| Formula | Case | Functional | Remark | Lower bound on the magnitude of the TS imaginary frequency [1/cm] |
|---|---|---|---|---|
| F-terminated Si(100)-(2×1) (one F per dimer atom) | etch step (*Si)2(*SiF)SiF + CF2(g) → (*Si)(*SiF)SiF-CF2-*Si (CF2 inserting into the Si-Si back bond), periodic slab with a lateral area of 1.18 nm² | r²SCAN+rVV10 | so low a frequency is only rough | 151 |
| 4H-SiC(0001) passivated by one H per top Si atom | reaction Si-H* + WF6 → Si-WF5* + HF (ligand exchange on a hydrogen-ended surface), periodic cell with a 0.98 nm² cross section | r²SCAN+rVV10 | on the hexagonally stacked one of this polytype's two terraces; so low a frequency is only rough | 105 |
| (101) face of low cristobalite (SiO₂) bearing 4.9 Cl atoms per nm² | etch step (*O)3SiCl + HF(g) + H2O(g) → (*O)2SiClF + *OH + H2O(g) (HF breaking the Si-O back bond, with H2O as the proton's relay), periodic slab with a lateral area of 1.63 nm² | r²SCAN+rVV10 | so low a frequency is only rough | 36 |
| hydroxylated wurtzite ZnO(10-10), with 3.0 terminal OH, 3.0 bridging OH and 3.0 H2O per nm² | etch step *Zn + *OH + HF(g) + H2O(g) → *Zn-F + H2O(g) + H2O(g) (HF turning OH into H2O, with H2O as the proton's relay), 1.34 nm² cell | r²SCAN+rVV10 | - | 277 |